Computed values

formula; symmetry; case; method; remark; result
surface reaction Cu(CH3CH(CH3)NC(CH2)NCH(CH3)CH3)(ad) → Cu(ad) + CH3CH(CH3)NC(CH2)NCH(CH3)CH3(ad) on Al/Cu-terminated η2-CuAl (001) in the b < c < a axis convention; -; -; optB88-vdW//rev-vdW-DF2; this method puts whole depositions too far uphill; ΔE_rxn (species adsorbed separately) -0.02 eV
gas-phase reaction Ru(C2H5)Cp(CO)2 + Si(O)(OSiH3)2 → Ru(OSi(OSiH3)2(CH2CH3))Cp(CO)2; -; "second reactant: a molecular model of a silanone, which is an Si=O; surface modeled: silica"; transition-state theory with Eckart tunneling on r2SCAN-D4//ωB97X-D3(BJ); "not checked against measurements; overstated, as the saddle lies below the reactants"; "log10 of the high-pressure-limit rate constant (cm³ molecule⁻¹ s⁻¹) at 100 °C -18.0; log10 of the high-pressure-limit rate constant (cm³ molecule⁻¹ s⁻¹) at 200 °C -17.7; log10 of the high-pressure-limit rate constant (cm³ molecule⁻¹ s⁻¹) at 300 °C -17.5; log10 of the high-pressure-limit rate constant (cm³ molecule⁻¹ s⁻¹) at 400 °C -17.3"
reconstructed amorphous SiO2 surface with free OH, with 0.7 HF/nm² added; -; recoil ejection of F from the surface, fluorine at the very top of the slab, attached through 1 F–Si bond, recoiling perpendicularly outward, 0 K, 1.45 nm² cell; r2SCAN molecular dynamics; "not checked against measurements; a learned potential made the glass"; "energy threshold for recoil-induced ejection (E_thr) 8.28 eV; Eth(recoil)/E_removal(frozen atoms) 1.17"
Sc replacing one Ni atom at a depth of 3.8 Å in Ni-terminated δ-Ni2Si(100); -; cell edges b₀ < a₀ < c₀; RPBE on rescaled rev-vdW-DF2 geometries; "the same calculation in rev-vdW-DF2 missed its lab check on pure metals; the clean slab may be magnetic; a whole plane shifted sideways, so it may depend on the slab's size"; Sc_Ni defect formation energy (μ_Sc from solid Sc, μ_Ni from ferromagnetic bulk Ni) 0.80 eV
indium gallium oxide (amorphous, 1 In per 5 Ga); -; Ga atom (bonded to 4 O at 1.81 to 1.87 Å), pristine, quenched model 8; r²SCAN; "such values missed their lab check; a learned potential made the glass"; "⁷¹Ga NMR quadrupolar coupling parameter C_Q 15.2 MHz; ηQ 0.81"
RuAl; Pm-3m; Ge randomly substituted for Al, 6.1 defects per 100 lattice sites, i.e. 12% of the Al sublattice, static lattice, directionally averaged; PBEsol + Kubo-Greenwood; the extrapolation to zero broadening is over 20% unsure; "residual electrical resistivity 2.3 uOhm cm; ρ_res/c (c = defect concentration) 0.38 μΩ cm per % of sites"
Pd2Si; P-62m; Be on Si's site, the lowest of the inequivalent sites, rich limits set by the pure elements or spontaneous vacancies, ignoring other compounds; RPBE on r2SCAN geometries; not checked against measurements; "dissolution energy of Be from bulk Be (Pd-rich) -1.34 eV; dissolution energy of Be from bulk Be (Si-rich) 0.65 eV"
near-interface oxygen interstitial in a-HfO2/ML-WS2; -; 0.3 Å into the monolayer WS2 from interface 1, bonded to 3 Hf at charge +1, bonded to 3 Hf at charge -2, Fermi level at the VBM of monolayer WS2, against O2 molecules; HSE06+D3(BJ); "one site in one model; the defect moves or rebonds away from this site; its depth differs with its charge; not checked against measurements"; ΔEf, charge state +1 0.29 eV
amorphous mixed oxide of indium, gallium and zinc in the atomic proportions 1:1:2; -; O atom (bonded to 1 Ga and 3 Zn at 1.85 to 2.34 Å), pristine, quenched model 7; r²SCAN; "such values missed their lab check; a learned potential made the glass"; "oxygen-17 quadrupolar coupling C_Q 3.23 MHz; ηQ 0.51"
otherwise clean GaN(10-10), strained by +1.5% in its plane; -; "reaction NH3(g) + CH3* → NH2* + CH4(g) (exchange with a surface group; the molecule's H atom bonds to the surface group's C atom, and the rest of the molecule stays on the surface) at a surface Ga atom, a neighbouring N bears H, 1.35 nm² cell"; transition-state theory on ωB97M-V//r2SCAN+rVV10; not checked against measurements; "log10 of the gas-surface reaction rate in s⁻¹ per free site at a reactant gas pressure of 1 Torr and 700 °C 1.2; log10 of the gas-surface reaction rate in s⁻¹ per free site at a reactant gas pressure of 1 Torr and 900 °C 1.3; log10 of the gas-surface reaction rate in s⁻¹ per free site at a reactant gas pressure of 1 Torr and 1100 °C 1.5; log10[k(700 °C)/s⁻¹], starting from the adsorbed state 4.6; log10[k(900 °C)/s⁻¹], starting from the adsorbed state 6.1; log10[k(1100 °C)/s⁻¹], starting from the adsorbed state 7.1"
amorphous In-Ga-Zn oxide (In:Ga:Zn = 3:2:1); -; "O atom (bonded to 1 In and 2 Ga; 2.40 Å from the defect) at an O vacancy holding one H (charge -1; as H on metal; the missing O was bonded to 1 In, 2 Ga and 1 Zn; nearest metals Ga at 1.8 Å, Ga at 2.2 Å, In at 2.5 Å, Ga at 3.0 Å and Zn at 3.2 Å)"; r²SCAN; "such values missed their lab check; a learned potential made the glass; it may ionize in a larger cell; metals trap two of the electrons, and in HSE06 such forms are almost never as stable as charge +1; includes a lasting rearrangement of the glass"; "oxygen-17 quadrupolar coupling C_Q 5.00 MHz; ηQ 0.82"
β-Ga2O3; C2/m; Ti on Ga's site next to a vacancy of O, on the Ga site with 6 O neighbours at a mean 2.00 Å and the O site with 3 Ga neighbours at a mean 1.87 Å, net spin 0 μB at charge +1 and 1 μB at charge 0; r²SCAN; the pair isn't bound at some charges; "ΔQ (+1/0) 2.44 amu^½ Å; largest atom displacement on changing charge state, +1/0 0.20 Å"